Computed values

| Compound | Symmetry | Method | Principal EFG component V<sub>zz</sub> at the Na site [×10²¹ V/m²] | EFG asymmetry (Na) | Unsigned quadrupole coupling constant (QCC) of Na [MHz] | Highest zero-field quadrupole resonance frequency of the Na nuclei [MHz] |
|---|---|---|---|---|---|---|
| NaV<sub>2</sub>O<sub>5</sub> | Pmn2<sub>1</sub> | r2SCAN+U | -0.67 | 0.58 | 1.69 | 0.889 |